1. Be-Sn co-doped wurtzite AlN with 4.17% Be and 4.17% Sn on the cation sites, unstressed, disorder represented by a single Al44Be2Sn2N48 quasirandom cell: r²SCAN+rVV10 mean Born effective charge of Al (perpendicular to c) 2.54 e, mean Born effective charge of Al (along c) 2.70 e, mean Born effective charge of Be (perpendicular to c) 1.83 e, mean Born effective charge of Be (along c) 1.82 e, mean Born effective charge of Sn (perpendicular to c) 3.12 e, mean Born effective charge of Sn (along c) 3.40 e
2. Zn-Hf co-doped wurtzite AlN with 8.33% Zn and 8.33% Hf on the cation sites, (0001) film, in-plane biaxial strain 0%, a single quasi-random Al40Zn4Hf4N48 configuration: r²SCAN+rVV10 mean Born effective charge of Al (perpendicular to c) 2.58 e, mean Born effective charge of Al (along c) 2.73 e, mean Born effective charge of Zn (perpendicular to c) 1.80 e, mean Born effective charge of Zn (along c) 1.98 e, mean Born effective charge of Hf (perpendicular to c) 3.51 e, mean Born effective charge of Hf (along c) 4.19 e
3. Li-Si co-doped wurtzite AlN with 8.33% Li and 16.7% Si on the cation sites, unstressed, disorder represented by a single Al36Si8Li4N48 quasirandom cell: r²SCAN+rVV10 mean Born effective charge of Al (perpendicular to c) 2.56 e, mean Born effective charge of Al (along c) 2.71 e, mean Born effective charge of Si (perpendicular to c) 3.12 e, mean Born effective charge of Si (along c) 3.15 e, mean Born effective charge of Li (perpendicular to c) 0.87 e, mean Born effective charge of Li (along c) 0.96 e
4. wurtzite Al0.75Sc0.25N with Gd on 2.08% of the cation sites, stress-free, one quasi-random Al35Sc12GdN48 cell: r²SCAN+rVV10 mean Born effective charge of Al (perpendicular to c) 2.62 e, mean Born effective charge of Al (along c) 2.74 e, mean Born effective charge of Sc (perpendicular to c) 2.99 e, mean Born effective charge of Sc (along c) 3.25 e, mean Born effective charge of Gd (perpendicular to c) 3.19 e, mean Born effective charge of Gd (along c) 3.23 e
5. In-Gd co-doped wurtzite AlN with 4.17% In and 4.17% Gd on the cation sites, unstressed, disorder represented by a single Al44In2Gd2N48 quasirandom cell: r²SCAN+rVV10 mean Born effective charge of Al (perpendicular to c) 2.56 e, mean Born effective charge of Al (along c) 2.70 e, mean Born effective charge of In (perpendicular to c) 2.64 e, mean Born effective charge of In (along c) 2.76 e, mean Born effective charge of Gd (perpendicular to c) 3.13 e, mean Born effective charge of Gd (along c) 3.35 e
6. wurtzite-type AlN with lanthanum on 8.33% of the cation sites, filling adjoining basal planes sequentially, no applied stress or strain, modeled with an Al44La4N48 cell: r²SCAN+rVV10 mean Born effective charge of Al (perpendicular to c) 2.58 e, mean Born effective charge of Al (along c) 2.74 e, mean Born effective charge of La (perpendicular to c) 3.93 e, mean Born effective charge of La (along c) 3.43 e, mean Born effective charge of N (perpendicular to c) -2.69 e, mean Born effective charge of N (along c) -2.80 e
7. cation-codoped polar orthorhombic Hf0.5Zr0.5O2 containing Al (6.25% of cation sites) and Ta (6.25% of cation sites), unstressed, disorder represented by a single Hf14Zr14Al2Ta2O64 quasirandom cell: r²SCAN+rVV10 mean Born effective charge of Al 3.44 e, mean Born effective charge of Hf 5.23 e, mean Born effective charge of Zr 5.31 e, mean Born effective charge of Ta 6.18 e, mean Born effective charge of O -2.61 e
8. wurtzite AlN with substitutional Zn (2.08% of cations) and substitutional O (2.08% of anions), unstressed, disorder represented by a single Al47ZnN47O quasirandom cell: r²SCAN+rVV10 mean Born effective charge of Al (perpendicular to c) 2.53 e, mean Born effective charge of Al (along c) 2.68 e, mean Born effective charge of Zn (perpendicular to c) 1.74 e, mean Born effective charge of Zn (along c) 1.96 e, mean Born effective charge of N (perpendicular to c) -2.52 e, mean Born effective charge of N (along c) -2.67 e
9. wurtzite AlN with substitutional Si (8.33% of cations) and substitutional C (8.33% of anions), unstressed, disorder represented by a single Al44Si4C4N44 quasirandom cell: r²SCAN+rVV10 mean Born effective charge of Al (perpendicular to c) 2.54 e, mean Born effective charge of Al (along c) 2.71 e, mean Born effective charge of Si (perpendicular to c) 2.92 e, mean Born effective charge of Si (along c) 2.98 e, mean Born effective charge of N (perpendicular to c) -2.57 e, mean Born effective charge of N (along c) -2.74 e
10. wurtzite Al0.75Sc0.25N with Ga on 16.7% of the cation sites, (0001) film at +1% biaxial strain, one quasi-random Al28Sc12Ga8N48 cell: r²SCAN+rVV10 mean Born effective charge of Al (perpendicular to c) 2.62 e, mean Born effective charge of Al (along c) 2.73 e, mean Born effective charge of Ga (perpendicular to c) 2.67 e, mean Born effective charge of Ga (along c) 2.80 e, mean Born effective charge of Sc (perpendicular to c) 2.98 e, mean Born effective charge of Sc (along c) 3.30 e
11. monoclinic (P21/c) HfO2 with Al on 6.25% of the cation sites and compensating vacancies on 1.56% of the O sites, with the dopants filling adjacent cation planes in turn, normal to the polar phase's b axis, stress-free, Hf30Al2O63 cell: r²SCAN+rVV10 mean Born effective charge of Al 3.40 e, mean Born effective charge of Hf 5.07 e, mean Born effective charge of O -2.52 e
12. wurtzite Al0.67Sc0.33N doped with 2.08% Gd on the cation sites, unstressed, disorder represented by a single Al31Sc16GdN48 quasirandom cell: r²SCAN+rVV10 mean Born effective charge of Al (perpendicular to c) 2.64 e, mean Born effective charge of Al (along c) 2.76 e, mean Born effective charge of Sc (perpendicular to c) 3.01 e, mean Born effective charge of Sc (along c) 3.26 e, mean Born effective charge of Gd (perpendicular to c) 3.14 e, mean Born effective charge of Gd (along c) 3.10 e
13. monoclinic (P21/c) HfO2 where Al and Ge occupy 12.5% and 6.25% of the cation sites and compensating vacancies occupy 3.12% of the O sites, unstressed, disorder represented by a single Hf26Al4Ge2O62 quasirandom cell: r²SCAN+rVV10 mean Born effective charge of Al 3.28 e, mean Born effective charge of Hf 5.04 e, mean Born effective charge of Ge 4.09 e, mean Born effective charge of O -2.46 e
14. Al–Si co-doped polar o-phase Hf0.5Zr0.5O2 (Pca2_1) with Al on 6.25% and Si on 3.12% of cation sites, compensated by vacancies on 1.56% of O sites, unstressed, disorder represented by a single Zr15Hf14Al2SiO63 quasirandom cell: r²SCAN+rVV10 (remark: the polar phase is strongly distorted) mean Born effective charge of Al 3.33 e, mean Born effective charge of Hf 5.18 e, mean Born effective charge of Zr 5.28 e, mean Born effective charge of Si 4.41 e, mean Born effective charge of O -2.58 e
15. wurtzite Al0.67Sc0.33N doped with 16.7% B on the cation sites, (0001) film, in-plane biaxial strain +3%, a single quasi-random Al24Sc16B8N48 configuration: r²SCAN+rVV10 mean Born effective charge of Al (perpendicular to c) 2.66 e, mean Born effective charge of Al (along c) 2.86 e, mean Born effective charge of Sc (perpendicular to c) 3.15 e, mean Born effective charge of Sc (along c) 3.54 e, mean Born effective charge of B (perpendicular to c) 2.43 e, mean Born effective charge of B (along c) 2.32 e
16. monoclinic (P21/c) HfO2 where Al and Si occupy 6.25% and 3.12% of the cation sites and compensating vacancies occupy 1.56% of the O sites, unstressed, disorder represented by a single Hf29Al2SiO63 quasirandom cell: r²SCAN+rVV10 mean Born effective charge of Al 3.37 e, mean Born effective charge of Hf 5.07 e, mean Born effective charge of Si 3.70 e, mean Born effective charge of O -2.50 e